Calculated properties

Calculations on ZnPbSi [F-43m, no. 216] with PET-MAD-S 1.6 (machine-learned potential) yield a ΔE_mix vs. Fm-3m Zn2Si and Fm-3m Pb2Si of 195.8 meV atom⁻¹.